DFT results

formula, symmetry, system, theory, remark, result
amorphous Si3N4 with 4.3 NH2 and 4.3 NH per nm², -, "reaction [C5H7O2]* + TiCl4 → Cl* + [C5H7O2]TiCl3 at a full inhibitor layer of acetylacetone (enol) (bound by Hacac + NH2* → C5H7O2* + NH3; 3.4 per nm²), 1.16 nm² cell, gas at 10 Pa", transition-state theory on optB88-vdW//r²SCAN+rVV10, not checked against measurements; a higher saddle may lie on the way; its edge-sharing tetrahedra may be unusually reactive; one patch of a glass that a learned potential made; the slab has a lower form; with estimated vibrations, "log10 of the net rate per site in s⁻¹ at 150 °C, for this reaction in the absence of competing ones -28.8; log10 of the net rate per site in s⁻¹ at 250 °C, for this reaction in the absence of competing ones -23.3; log10 of the net rate per site in s⁻¹ at 350 °C, for this reaction in the absence of competing ones -19.5"
interstitial O in a-InGaZnO4 at a reduced density of 4.75 g/cm³, -, "at a site where it rests at charge 0 as a peroxide ion, with O bonded to Ga at 1.94 Å, Zn at 2.21 Å, and O bonded to Ga at 2.05 Å, In at 2.21 Å", hybrid DFT (HSE06), "a learned potential made the glass; not checked against measurements, and a related check on crystals missed; a single hole may be bound too weakly; one site in one model; includes a lasting rearrangement of the glass", acceptor level (−/0) below Ec 1.20 eV; double acceptor level (2−/−) below Ec 1.44 eV; acceptor level (−/0) above Ev 1.51 eV; double acceptor level (2−/−) above Ev 1.27 eV
Ge, Fd-3m, "slip by 1/2[1-10] on (111), in the shuffle set", DFT (r2SCAN), not checked against measurements, "unstable stacking fault energy γ_usf with relaxation only normal to the slip plane 1513 mJ/m²; u_max/u_slip on the γ-line, with relaxation only perpendicular to the slip plane 0.5; ideal shear strength (atoms relaxed only normal to the slip plane) 12.86 GPa"
hexagonal YPd2Al, "P6_3/mmc, no. 194", r2SCAN-relaxed structure, r²SCAN + spin-orbit coupling, -, "ρλ along the a axis at constant λ 10.6 ×10⁻¹⁶ Ω m²; ρλ along the c axis at constant λ 15.4 ×10⁻¹⁶ Ω m²; ρλ (constant λ, from direction-averaged σ) 11.8 ×10⁻¹⁶ Ω m²"
monoclinic hafnium(IV) oxide, "P2_1/c, no. 14", "complex of a fluorine atom occupying an oxygen lattice site and a tin atom occupying a hafnium lattice site, charge +1, on the O site with 3 Hf at 2.04 to 2.14 Å, atom: Hf with 6 O at 2.03 to 2.23 Å and 1 F at 2.16 Å, 2.2 Å from the defect", PBEsol ΔSCF on r²SCAN geometries, "such values missed their lab check, which had only other elements; the frozen core may make Hf's shifts 10 to 20% too large", binding-energy shift of the Hf 4f photoemission peak from its position in the defect-free material 0.50 eV
surface reaction SiF_ads + H_ads → HF_ads + Si_ads on Ru(0001), -, -, harmonic transition-state theory on rev-vdW-DF2, this method missed its lab check on barriers, "log10 of the forward reaction rate per site in s⁻¹ at unit coverages and 200 °C -11.4; log10 of the forward reaction rate per site in s⁻¹ at unit coverages and 300 °C -7.1; log10 of the forward reaction rate per site in s⁻¹ at unit coverages and 400 °C -4.0; log10 of the reverse rate constant in s⁻¹ at 300 °C, per site at unit coverages 10.0"
anatase polymorph of TiO2 with 4 Sc and 4 Ta incorporated substitutionally at Ti sites for every 8 formula units, -, "stress-free P2/c cell, most stable atomic arrangement found, axes from the ideal anatase lattice (a ≤ b), evaluated for a single domain at 0 K with strain clamped", DFT (LDA), the same calculation in r2SCAN+rVV10 missed its lab check, dielectric constant along b between fields of ±1 MV/cm 15.6; electric-field-induced polarisation in the b direction under 1 MV/cm 1.29 μC/cm²; stored energy density U under an electric field of 1 MV/cm along b 0.64 J/cm³
2H-molybdenum(IV) telluride, "P6_3/mmc, no. 194", niobium atom occupying a molybdenum lattice site, hybrid DFT (HSE06), this method missed its lab check, "maximum stable charge state, q_max 0.00 e; lowest stable defect charge state -1 e"
amorphous In-Zn oxide (In:Zn = 1:5), -, "O atom (bonded to 2 In and 2 Zn; 2.99 Å from the defect) at an O vacancy holding one H (charge -1; as H on metal; the missing O was bonded to 3 In; nearest metals In at 2.1 Å, In at 2.1 Å, In at 2.3 Å, In at 3.5 Å and Zn at 3.5 Å)", LAK on r²SCAN geometries, "such values missed their lab check; a learned potential made the glass; it may ionize in a larger cell; metals trap two of the electrons, and in HSE06 such forms are almost never as stable as charge +1", ¹⁷O quadrupolar coupling constant C_Q 0.82 MHz
amorphous In-Ga-Zn oxide (In:Ga:Zn = 1:3:6), -, "Zn atom (bonded to 5 O at 1.96 to 2.16 Å), defect-free, quenched sample 2", LAK on r²SCAN geometries, "such values missed their lab check; a learned potential made the glass; the sign means little, as η is near 1", C_Q(⁶⁷Zn) 3.8 MHz
wet-etch step in which H3PO4 and H3O⁺ in water jointly break the Si-O bond of the SiO2 cluster model SiF3-OSi(OH)3, -, "microsolvated by 3 additional H2O, c(preassociated etchant) = 1 mol/L, associative path", r²SCAN-D4/SMD//B3LYP-D4, this method missed its lab check; the change with temperature is unreliable, log10 of the pseudo-first-order Eyring rate constant per bond in s⁻¹ at 80 °C and 1 mol/L preassociated etchant 4.2; log10 of the pseudo-first-order Eyring rate constant per bond in s⁻¹ at 160 °C and 1 mol/L preassociated etchant 3.7
cubic columbium (Nb), "Im-3m, no. 229", "C trapped at a vacancy, C 6-fold coordinated to Nb, vacancy creation included, relative to C in diamond", r²SCAN+rVV10 on rescaled r²SCAN geometries, not checked against measurements, energy of solution ΔE_sol (ZPE not included) 1.48 eV
interstitial O at the Σ5 (210)[001] symmetric tilt grain boundary in CsCl-type NiAl, -, 5.45 solute atoms per nm², LAK + Landauer transport, the same calculation in r2SCAN missed its lab check on pure metals' clean boundaries; the solute changed the boundary's structure; may not be converged, increase in resistance-area product over the clean boundary 0.746 fΩ m²; Sharvin-corrected specific resistance 1.60 fΩ m²; mean reflection coefficient for electrons 61.8 %; Landauer conductance per unit area 0.3870 ×10¹⁵ S/m²
Ni(CO)4 adsorbed on the (111) facet of NiSi2 with Si as the terminating layer, -, -, detailed balance with unit sticking on optB88-vdW//rev-vdW-DF2, the same calculation in rev-vdW-DF2 missed its lab check on binding energies, log10(kd/s⁻¹) for desorption at 200 °C 11.4; log10(kd/s⁻¹) for desorption at 300 °C 12.1; log10(kd/s⁻¹) for desorption at 400 °C 12.6
CHCCHCCH adsorbed on Al-terminated RuAl(100), -, -, rev-vdW-DF2, this method missed its lab check, formation energy referenced to gas-phase CH4 and H2 6.62 eV
TiNiSi-type LaPtSn, Pnma, "r2SCAN structure, axes b < a < c", LAK, -, "ρλ along the a axis at constant λ 31.4 ×10⁻¹⁶ Ω m²; ρ₀λ product along b (constant mean free path approximation) 13.1 ×10⁻¹⁶ Ω m²; ρλ along the c axis at constant λ 29.2 ×10⁻¹⁶ Ω m²; ρλ (constant λ, from direction-averaged σ) 21.1 ×10⁻¹⁶ Ω m²"
CCHCHCHC* → CCHCCHC* + H* on Ni(111), -, -, RPBE//rev-vdW-DF2, -, "ETS − EIS, with the adsorbed reactant as initial state 1.68 eV"
gaseous ReOF3, -, name: trifluorooxorhenium, ωB97X-D3(BJ), -, minimum Hirshfeld spin population on any F atom 0.11; maximum Hirshfeld spin population ρs(F) 0.12
HCl/a-Al2O3 with 7.2 surface OH groups per nm², -, "not dissociated, surface concentration 0.90E14 cm-2", rev-vdW-DF2//r²SCAN+rVV10, "not checked against measurements; one small patch, and a learned potential made the glass; the surface is metastable, as it has a lower form; at best metastable, as a reacted form is lower in r2SCAN+rVV10", "energy of adsorption, negative when adsorption is favorable -0.48 eV"
"He–Li pair (neutral atoms, isolated)", -, "lowest electronic state found, relative to the separated-atom limit", scalar-relativistic Hartree-Fock, not checked against measurements, V(r = 2 Å) 0.279 eV; V(r = 2.2 Å) 0.227 eV; V(r = 2.4 Å) 0.182 eV; V(r = 2.6 Å) 0.142 eV; V(r = 2.8 Å) 0.108 eV; V(r = 3 Å) 0.080 eV
ceria (ceric oxide), "Fm-3m, no. 225", boron atom occupying a cerium lattice site, DFT (r2SCAN), -, "Q_Bader(B), q = +3 2.42 e; Q_Bader(B), q = -1 2.40 e"
reaction cyclo[C(CH2CH3)CH2CH2CHCH]* → EtCpH* + H* on Rh(111), -, EtCpH: 1-ethylcyclopentadiene, harmonic transition-state theory on optB88-vdW//rev-vdW-DF2, the same calculation in rev-vdW-DF2 missed its lab check on barriers, "log10(kf/s⁻¹) at 200 °C 9.3; log10(kf/s⁻¹) at 300 °C 9.9; log10(kf/s⁻¹) at 400 °C 10.3; log10 of the reverse rate constant in s⁻¹ at 300 °C, per site at unit coverages 6.3"
"hydroxylated ZrO2(-111) in the monoclinic phase, with 4.5 bridging OH/nm²", -, "reaction OH* + aniline → NHPh* + H2O, supercell area of 1.33 nm²", r²SCAN+rVV10, this method missed its lab check on barriers, ETS relative to the separated reactants -1.17 eV
"a 2-atom Mo cluster on a free monolayer of MoS2, with one top S in 16 missing", -, "lowest form found, unreacted with the surface", HSE06+D3(BJ)//r²SCAN+rVV10, the same calculation in r2SCAN+rVV10 missed its lab check; rests on an intact structure that is metastable against reacting with the surface; the program warned about an electronic state; the flat form isn't level, "per-atom atomisation energy of the adsorbed cluster into gas-phase atoms, leaving the clean slab 3.93 eV"